r²SCAN+rVV10 run on monoclinic Tm16SbTe26 in #5 finished: density = 7.12 g cm⁻³, ΔE vs. competing phases = 19 meV/atom, density of states at the Fermi energy = 0.19 per eV per atom
DFT-r2SCAN run on hexagonal AlNiSc in #189 finished: average formation energy E_f for a vacancy set = 1.55 eV
r²SCAN+rVV10 run on hexagonal NbNaSe2 in #194 finished: formation energy from the elements = -1.2 eV/atom
DFT-r2SCAN run on tetragonal ZnBeGe2As4 in #82 finished: ε_elec from r2SCAN = 12.16
r²SCAN+rVV10, averaged at 300 K run on monoclinic ScAsO4 in #14 finished: direction-averaged hole mass = 2.11 m0
DFT-HSE06 run on Cs3Rb(SO4)Te in Pmc21 finished: average volume per atom = 30 Å3/atom
DFT-r2SCAN run on famatinite Cu3SbS4 finished: magnetic moment = 0.0 μ_B/atom
DFT-r2SCAN run on monoclinic Nb31Se4S4 in #12 finished: average volume per atom = 19 Å3/atom
DFT-r2SCAN run on monoclinic W2BiLaO9 in #14, no spin finished: density = 8.04 g cm⁻³, cohesion energy = 6.15 eV/atom
the study of doping limits (r²SCAN, against HSE06's band edges) run on monoclinic MgCu2SiTeSe3 in #8 finished: p-type doping limit above the VBM = -0.15 eV, upper limit of the Fermi level under n-type doping, measured down from the CBM = 1.21 eV
DFT-r2SCAN run on orthorhombic VKO3 in #60 finished: ⟨γ⟩_Wulff = 0.28 J/m2, largest {hkl} Wulff area fraction = 68 %, Wulff shape flatness = 1.12, elongation of the crystal's equilibrium form = 2.28, formation energy of a 5 nm nanoparticle = -2.488 eV/atom
DFT-r2SCAN run on orthorhombic MgGeN2 finished: magnetic moment = 0.0 μ_B/atom
DFT-r2SCAN run on orthorhombic CoCa2NaN3 in #63, neutral N vacancy, N-rich finished: formation energy = 0.8 eV
DFT-HSE06 run on monoclinic SnPdCa3O6 in #15 finished: calculated minimum direct energy gap = 3.67 eV
r²SCAN+U run on CuMoO4 in C2/c finished: bulk modulus B = 5 GPa [experimental value: CuMoO4 (α, P-1): bulk modulus = 67 GPa (powder, second-order Birch-Murnaghan fit, B0' fixed at 4, high-pressure XRD)]
DFT-PBEsol run on cubic TiZn7Mg24S32 in #221, H at an interstitial site finished: E_bind (single H interstitial) = -0.69 eV, volume occupied by a single inserted H atom = 12.9 Å³, H-induced change in net cell magnetic moment (one atom added) = 0.00 Bohr magnetons